DFT results

At the r²SCAN level, the Fe-Ni compound FeNi₇ [Fm-3m] (on the lattice of FePd7) shows a total magnetic moment per atom of 1.13 Bohr magnetons per atom.